Computed values

[rev-vdW-DF2] the reaction MoH* → Mo* + H* on Si-terminated hexagonal MoSi2(10-11) (remark: the barrier may be too low, as DFT didn't follow the whole path): Mo–H distance in the transition state, breaking bond = 2.59 Å, imaginary frequency of the transition state (magnitude, rigid slab) = 483 cm^-1, net adsorbate charge at the transition state from Bader analysis = -0.26 e, change in forward activation energy on including zero-point energy = -0.04 eV